Computed values

We ran MACE-MPA-0 (machine-learned potential) on F$_{6}$Li$_{2}$W (space group P312) (remark: doubtful: it relaxed to a cell whose proportions differ from the given one's by over 8%) and found that its C$_{44}$ is 9.51 GPa, its Poisson's ratio (Hill) is 0.337, its longitudinal acoustic velocity (polycrystalline average) is 2.992 km/s, its transverse acoustic velocity v$_{T}$ in polycrystalline form is 1.485 km/s and its Debye characteristic temperature from elastic data is 216.7 K.
We ran PBEsol+DMFT on Al$_{4}$Co$_{3}$ (space group I4/mmm) (+0.75% isotropic strain within the (001) plane) and found that its maximum PM-phase persistent d-shell moment is 0.528 Bohr magnetons, its max. instantaneous d moment is 1.421 Bohr magnetons and its QP mass enhancement is 2.031.